Task: estimate the the bands' velocities (r²SCAN, with PBEsol's spin-orbit correction) result for ZrTa2B4 [Immm].
Answer: plasma frequency (r2SCAN, with any SOC correction) 3.59 eV

Q: What does the bands' velocities (r²SCAN, with PBEsol's spin-orbit correction) give for Th5GeAs4 [Immm]?
A: The plasma frequency (r2SCAN, with any SOC correction) is 4.65 eV.

Task: estimate the the bands' velocities (r²SCAN, with PBEsol's spin-orbit correction) result for orthorhombic Ba₂PtGe₃ [#69].
Answer: plasma frequency (r2SCAN, with any SOC correction) 2.16 eV

Q: What does the bands' velocities (r²SCAN, with PBEsol's spin-orbit correction) give for trigonal YHf₂N₃ [#164]?
A: The plasma frequency (r2SCAN, with any SOC correction) is 6.79 eV.

Q: What does the bands' velocities (r²SCAN, with PBEsol's spin-orbit correction) give for tetragonal Hf₂SiAs₃ [#115]?
A: The plasma frequency (r2SCAN, with any SOC correction) is 3.74 eV.

Task: estimate the the bands' velocities (r²SCAN, with PBEsol's spin-orbit correction) result for CaAu2 [Imma].
Answer: plasma frequency (r2SCAN, with any SOC correction) 5.17 eV

Task: estimate the the bands' velocities (r²SCAN, with PBEsol's spin-orbit correction) result for tetragonal Hf₂In₅ [#127].
Answer: plasma frequency (r2SCAN, with any SOC correction) 3.30 eV

Q: What does the bands' velocities (r²SCAN, with PBEsol's spin-orbit correction) give for hexagonal HfNbInC [#187] (spin-orbit: if heavy)?
A: The plasma frequency (r2SCAN, with any SOC correction) is 3.10 eV.

Task: estimate the the bands' velocities (r²SCAN, with PBEsol's spin-orbit correction) result for orthorhombic PtSi₂ [#58].
Answer: plasma frequency (r2SCAN, with any SOC correction) 3.80 eV

Q: What does the bands' velocities (r²SCAN, with PBEsol's spin-orbit correction) give for TaNbSe [P4/nmm]?
A: The plasma frequency (r2SCAN, with any SOC correction) is 2.89 eV.

Q: What does the bands' velocities (r²SCAN, with PBEsol's spin-orbit correction) give for tetragonal ScTe₄ [#124]?
A: The plasma frequency (r2SCAN, with any SOC correction) is 2.87 eV.

Task: estimate the the bands' velocities (r²SCAN, with PBEsol's spin-orbit correction) result for In4SbTe3 [I4/mmm].
Answer: plasma frequency (r2SCAN, with any SOC correction) 6.01 eV